- YHF (No. 216): PBE lowest zone-center optical phonon frequency (negative if imaginary) 282.7 cm⁻¹
- Cd3S2Se (No. 164): HSEsol calculated bandgap energy 0.56 eV
- La2PbHfO6 (No. 148): SevenNet-0 (machine-learned potential) bulk modulus K 83 GPa
- MgZn2O3 (No. 156), -0.75% (10-10) biaxial strain: rigid-ion Morse (force field) strain-induced change in total energy 0.566 meV per atom, avg. in-plane stress (+ = tension) -1.028 GPa